Simulation summary

According to rev-vdW-DF2, the band of the Hf-Cl stretch of Cl bonded to Hf (the higher in wavenumber of 2 such; one mode per cell) at the reacting site after the step Ge-O-H* + HfCl4 → Ge-O-HfCl3* + HCl (earlier: GeCl4 binds at O-H and loses Cl as HCl, then H2O replaces the grafted group's Cl with OH, releasing HCl (three times)) on SiO2(101) (α-cristobalite, 4.9 single silanols/nm²) (cell area 1.6 nm²) (remark: such values missed their lab check in r2SCAN+rVV10; the product may have lower forms; less sure, as it couples to atoms that were held) has a harm. freq. of 387 cm^-1.